Simulation summary

We ran r²SCAN+rVV10 on an F atom (bonded to 3 Mo of the surface) of adsorbed atomic F on bare Mo(110) surface (coverage 0.89 × 10¹⁴ cm⁻²) and found that its smallest r(F–Mo) to a substrate atom is 2.13 angstrom, its max. F-Mo bond length (adsorbate-substrate) is 2.29 angstrom and its height along the surface normal, measured from the adsorbate-free slab's topmost heavy atom is 1.5 angstrom.